{"formula": "hexagonal SrAuAs", "sg": "#187", "case": "(0001) in-plane biaxial strain of +2.4%, no out-of-plane cell relaxation", "xc": "DFT-r2SCAN", "N(E) within ~0.2 eV of EF [states/eV per atom]": 0.151, "mean Fermi velocity ⟨vF⟩ [10⁵ m/s]": 3.777, "strain energy Es [meV atom⁻¹]": 16.24, "average of the two in-plane principal stresses (tension taken as positive) [GPa]": 4.160}
{"formula": "rhombohedral Sc4CoAu2Ga", "sg": "#166", "xc": "DFT-HSE06", "N(E) within ~0.2 eV of EF [states/eV per atom]": 0.486}
{"formula": "tetragonal Zr2CoNiSb2", "sg": "#115", "case": "in the unit cell of Zr2CoNiBi2", "xc": "PBEsol+SOC", "N(E) within ~0.2 eV of EF [states/eV per atom]": 0.491}
{"formula": "monoclinic Ti3VB4", "sg": "#8", "xc": "DFT-PBEsol", "N(E) within ~0.2 eV of EF [states/eV per atom]": 0.488}
{"formula": "tetragonal Cs2IrCl4IBr", "sg": "#107", "xc": "DFT-PBEsol", "N(E) within ~0.2 eV of EF [states/eV per atom]": 0.866, "spin polarisation of the electronic states near the Fermi level [%]": -53.60, "maximum site-projected spin moment [μB]": 0.519}
{"formula": "hexagonal Mg2NiAl", "sg": "#194", "case": "-0.75% [1-100] uniaxial strain", "xc": "DFT (LDA)", "N(E) within ~0.2 eV of EF [states/eV per atom]": 0.336}
{"formula": "tetragonal Ag8Tl", "sg": "#139", "xc": "DFT-HSE06", "remark": "doubtful: the k-mesh, or the interpolation on it, may be too coarse", "N(E) within ~0.2 eV of EF [states/eV per atom]": 0.234}
{"formula": "Hf6RuGa2", "sg": "P-62m", "case": "at 8 GPa", "xc": "TPSS", "N(E) within ~0.2 eV of EF [states/eV per atom]": 0.919}